Calculated properties

| Formula | Symmetry | Case | Functional | Remark | Result | experiment |
|---|---|---|---|---|---|---|
| Se5Te3W4 | P3m1, #156 | (0001)-plane biaxial strain: +2%, cell clamped out of plane | DFT-LDA | - | strain-induced change in total energy 10.94 meV per atom; avg. in-plane stress (+ = tension) 3.992 GPa | - |
| BrHSeSn | R3m, #160 | - | DFT-LDA | - | formation energy per atom -0.08 eV atom⁻¹ | - |
| Sc4P3S | Cmmm | +1.6% biaxial strain in the (100) plane, other dimensions held | HSE | - | mean density of states in a window of roughly ±0.2 eV centred on E_F 0.187 states/eV per atom | - |
| Cl12ReTe2 | P-1, #2 | uniaxial strain ε = +1.2% along [001] | r2SCAN+rVV10 | - | d_max from Re to its first coordination shell 2.362 Å; mean transverse strain ε_trans -0.263 % | - |
| S3Se2TeZr3 | P3m1, #156 | -1.6% (0001) biaxial strain | vdW-DF-C09 | - | mean density of states in a window of roughly ±0.2 eV centred on E_F 0.208 states/eV per atom | - |
| ferberite (iron tungstate) | P2/c, #13 | (001)-plane biaxial strain: +2.25%, cell clamped out of plane | MVS | - | power reflection coefficient at 589 nm 11.71 %; optical constant n at 589 nm 2.018; optical extinction coefficient at a wavelength of 589 nm 0.186; optical constant n at 193 nm 1.748; optical extinction coefficient at a wavelength of 193 nm 1.248 | unstrained FeWO4 (ferberite, P2/c): refractive index 2.4 (at 671 nm) |
| GeMn2Rh3 | P-3m1, #164 | at p = 6 GPa | DFT-LDA | - | net magnetic moment μ 1.47 μB per atom | - |
| Au2In2Sb | P-3m1, #164 | -1% (0001) biaxial strain | r²SCAN | - | atomic volume 24.0 Å³/atom | - |
| chalcopyrite silver aluminum telluride | - | +3% (100) biaxial strain | PET-MAD-S 1.6+D3(BJ) (machine-learned potential) | - | strain-induced change in total energy 7.269 meV per atom; avg. in-plane stress (+ = tension) 1.283 GPa | - |
| AgScSe4Si | I-4, #82 | - | r²SCAN | - | incompressibility 32 GPa | - |
| antimony tetroxide | I4_1/amd, #141 | - | GGA-PBEsol | - | mean density of states in a window of roughly ±0.2 eV centred on E_F 0.237 states/eV per atom | - |
| W3ZrS8 | P-6m2 | on the lattice of W3VS8 | r2SCAN+D3(BJ) | - | average nearest-neighbor distance 2.423 Å; average distance from the Zr site to its 6 nearest neighbors 2.482 Å | - |
| CrFe3Li4O8 | P2/m, #10 | - | r²SCAN | - | lattice parameter a 5.085 Å; b-axis lattice constant 5.871 Å; c-axis lattice parameter 5.099 Å; crystallographic density D_x 4.340 g/cc; average nearest-neighbor distance 2.043 Å; angle between the a and c axes of the conventional cell 109.4 ° | - |
| CoRu4V5 | P4/mmm, #123 | -1.5% (001) biaxial strain | PET-OMat-S (machine-learned potential) | - | atomic volume 13.2 Å³/atom | - |
| CrFe5Tl2 | I4/mmm | - | GGA-PBEsol | doubtful | c-axis lattice parameter 11.70 Å | - |
| CdHg2Se3 | F222, #22 | - | HSE | - | calculated energy band gap 0.00 eV | - |
| Ge2Mg3O12Si2Zn | P1, #1 | - | r²SCAN | doubtful | harmonic average of the effective mass of holes over crystal directions 2.469 m_e | - |
| GeLa2Ru4Sb3 | P-4m2, #115 | - | HSE | doubtful | mean density of states in a window of roughly ±0.2 eV centred on E_F 0.549 states/eV per atom | - |
| C2H6Zn | P2_1/c, #14 | at p = 6 GPa | HSE12s | - | calculated energy band gap 5.10 eV | - |
| Ag2B2SSe3 | P1, #1 | P1 ordered phase, 50% dissimilar pairs | r²SCAN | doubtful | harmonic average of the effective mass of holes over crystal directions 0.433 m_e | - |
| BeMnS4Zn2 | I-42m, #121 | - | r²SCAN | - | onset energy of strong light absorption (abs. coeff. 10/μm) 3.983 eV; power reflection coefficient at 589 nm 18.18 %; optical constant n at 589 nm 2.487; optical extinction coefficient at a wavelength of 589 nm 0.000; optical constant n at 193 nm 2.645; optical extinction coefficient at a wavelength of 193 nm 1.489 | - |
| AlGa4InP6 | Pmm2, #25 | - | WC | doubtful: it includes the strain energy of another functional's geometry | formation energy per atom -0.39 eV atom⁻¹ | - |
| CoGaRuZr | F-43m, #216 | - | GGA-PBEsol | without LO-TO splitting | ω_max(Γ) 229 cm^-1 | - |
| Fe6Co | R-3m | at 3 GPa | r²SCAN | - | atomic volume 11.4 Å³/atom | - |
| Hg4Mg3STe6 | R3m, #160 | - | r²SCAN | - | atomic volume 33.1 Å³/atom | - |
| Al2CMo2 | P6_3/mmc, #194 | - | GGA-PBEsol | - | atomic volume 14.4 Å³/atom | - |
| C4H8N10O8 | P-1 | +3% biaxial strain in the (001) plane | rVV10 | doubtful | average electron effective mass 5.61 m_e | - |
| Cr3RuV2 | R-3m, #166 | - | PBEsol+DMFT | - | largest long-lived d-shell local moment in the paramagnetic state 0.507 μB; maximum equal-time d-shell moment 1.975 μB; mass enhancement m*/m 1.394 | - |
| Y2ScAlN4 | C2/m | - | r²SCAN | - | calculated smallest valence-to-conduction band gap at the same k-point 1.683 eV | - |
| krypton | Fm-3m, #225 | - | HSE06+D3 | - | calculated energy band gap 8.65 eV | Kr (solid): band gap 11.6 eV (direct) |
| Ag3Mn | P4/mmm, #123 | - | GGA-PBEsol | - | lattice parameter a 4.003 Å; c-axis lattice parameter 4.060 Å; crystallographic density D_x 9.664 g/cc; average nearest-neighbor distance 2.830 Å; d_min(Mn–first shell) 2.830 Å; d_max from Mn to its first coordination shell 2.851 Å | - |
| NiSi5TaTi | P4/mmm, #123 | - | HSE12 | without LO-TO splitting | ω_max(Γ) 384 cm^-1 | - |